Simulation summary

According to LDA, (In, Nb)-codoped t-Hf0.5Zr0.5O2 (P42/nmc) with dopants on 12.5% and 12.5% of cation sites, respectively (zero external stress, random alloy modelled by one Hf12Zr12In4Nb4O64 SQS) (remark: the same calculation in r2SCAN+rVV10 missed its lab check; the cell is held, and may deform if free; linear only in small fields; functionals disagree widely) has a tr(ε^S)/3 (static, relative) of 76.7, a smallest principal component of the clamped static dielectric tensor of 18.9, an ε2^S (static, ε1^S ≤ ε2^S ≤ ε3^S, principal values) of 64.4 and a greatest principal value of the static relative permittivity tensor at zero strain change of 146.8.